DFT results

We ran HSE06 ΔSCF on r2SCAN+rVV10 geometries on a Xe atom (no bond to the surface) of reacted XeF2 (split into Xe (with no bond to the surface) and 2 × F (on Ge)) on OH/H-terminated Ge(100)-(2×1) (one of each per dimer, all OH on the same side of the dimer row) (adsorbed at an areal density of 0.78/nm²) (remark: its lab check passed, but had no case like this; other products may be lower) and found that its binding energy E_b of the xenon 3d5/2 level with respect to the vacuum level of the surface without adsorbates (calibrated to one measured line) is 675.09 eV.